Simulation summary

Crystal; Symmetry; System; Method; Remark; Result
Sc3AsS2; P-3m1; -; DFT (r2SCAN); -; density of states within about 0.2 eV of the Fermi level 0.446 states/eV per atom
BaMg2Ge2; I4/mmm; (100) surface plane, 6.9 Å thick film; r²SCAN+SOC; -; work function 3.54 eV
Sc6Ru5Ag; Immm; (001) surface, 20.2 Å film; DFT-LDA; -; calculated band gap 0.00 eV
Zr2N2Se; P63/mmc; (10-11) surface plane, 12.2 Å thick film; hybrid DFT (HSE06); -; ionization potential 6.06 eV
NbPtCu; -; (11-20) thin film, around 9 angstroms thick, outermost copper swapped out for nickel; DFT (r2SCAN); -; density of states within about 0.2 eV of the Fermi level 0.819 states/eV per atom
2H β-CuCNS; -; Hg incorporated on the Cu sublattice, substituted fraction x = 1/8; r²SCAN+rVV10; doubtful; "net spin moment of the cell 0.125 μB; largest spin moment on one atom 0.027 μB"
CaTi2Ir2; I4/mmm; neutral Ir interstitial, 25-atom host supercell, chemical potentials taken from the elemental phases; hybrid DFT (HSE06); doubtful: it includes the strain energy of another functional's geometry; formation energy 0.77 eV
Cu6BiO8; Fm-3m; -; DFT (PBEsol); -; density of states within about 0.4 eV of the Fermi level 0.561 states/eV per atom
ordered Mg0.625Zn0.375O; R-3m; Cu incorporated on the Mg sublattice (site 2 of 3), Cu doping level: 20%; DFT (PBEsol); -; "net spin moment of the cell 1 μB; largest spin moment on one atom 0.589 μB"
InGa6P7; R3; -; PBEsol+D3(BJ); -; "calculated widest gap near the Fermi level 1.551 eV; calculated gap between filled and empty levels 1.551 eV"
PtGeS; Pca21; (010) surface plane, 11.8 Å thick film; DFT (PBEsol); -; surface energy 1.59 J/m2
VCr3; P4/mmm; Mn incorporated on the vanadium sublattice, substituted fraction x = 1/8; DFT (r2SCAN); -; density of states within about 0.4 eV of the Fermi level 0.573 states/eV per atom
Mg2HfO4; C2/m; (100) surface plane, 21.1 Å thick film; DFT (PBEsol); -; electron affinity 2.44 eV
Mg2Y3Au2AgIn; Amm2; (110) surface plane, 7.7 Å thick film; r²SCAN+D3(BJ)-ATM+SOC; -; work function 3.44 eV
LaY4Au5; P4/mmm; (110) surface plane, 10.0 Å thick film; DFT (PBEsol); doubtful; density of states within about 0.2 eV of the Fermi level 0.897 states/eV per atom
Pd9SnPb2; P-3m1; -; DFT (PBEsol); -; formation energy -0.39 eV/atom
NiPd3Ti4; Cm; -; MACE-MPA-0 (machine-learned potential); doubtful; "shear modulus (Hill average) 32.01 GPa; Young's modulus (Hill average) 89.35 GPa; highest zone-centre vibration of the computed cell 247.1 cm⁻¹; Poisson's ratio (Hill average) 0.395; longitudinal speed of sound in a polycrystal 4.861 km/s; transverse speed of sound in a polycrystal 2.022 km/s"
Ti2WSi2; -; (101) thin film, slab thickness of about 11 Å, indexed in the ordered cell, Ti atoms nearest the surface replaced with Hf; DFT (PBEsol); -; work function 3.81 eV
Mg2LaPt; Cmcm; -; DFT (PBEsol); -; formation energy -0.68 eV/atom
Sc3GaAl2N6; P-3m1; neutral Sc-site vacancy (site 1 of 2), 48-atom supercell; DFT (r2SCAN); -; "mean outward shift of the defect site's first shell of neighbours 0.080 Å; largest shift of a host atom 0.097 Å"
L12 NbRu3; Pm-3m; Ta substituting for Nb, 1 in 8; TM; doubtful: it includes the strain energy of another functional's geometry; substitution energy -0.18 eV
BaBi5; Immm; (100) surface plane, 5.1 Å thick film; DFT (PBEsol); doubtful; work function 3.62 eV
Sr2IrCd2; C2/m; -; hybrid DFT (HSE06); -; density of states within about 0.4 eV of the Fermi level 0.414 states/eV per atom
W2ReS6; Cm; sheet, 1 layer; rev-vdW-DF2; -; calculated band gap 0.00 eV